First-principles data

At the MACE-MPA-0 (machine-learned potential) level, CaPdZn6 (P4/mmm) shows an average volume per atom of 18.8 Å³/atom.

According to PBEsol, Sc6TeS12 (R-3, No. 148) has an average volume per atom of 20.2 Å³/atom.

According to PET-OMAD-S (machine-learned potential), TiAg2Zn (I4/mmm, No. 139) has an average volume per atom of 15.7 Å³/atom.

At the r2SCAN level, ordered Ba0.2Sr0.6Ca0.2O (Cm, No. 8) shows an average volume per atom of 17.3 Å³/atom.

At the PET-OMat-S (machine-learned potential) level, Ca3Ag (Pm-3m, No. 221) shows an average volume per atom of 32.7 Å³/atom.

At the SOGGA level, Al4NP2Sb (P-4m2) (+1.6% biaxial strain in the (110) plane) shows an average volume per atom of 19.1 Å³/atom.

According to r2SCAN, PbHgTeSe (Cm) has an average volume per atom of 36.1 Å³/atom.

At the GFN1-xTB (tight binding) level, Sn3GeSi10 (R3m, No. 160) shows an average volume per atom of 24.2 Å³/atom.